Calculated properties

[DFT-LDA] ScTiN2 (Pmmn), neutral Ti vacancy, 32-atom cell: density of states within about 0.4 eV of the Fermi level = 0.197 states/eV per atom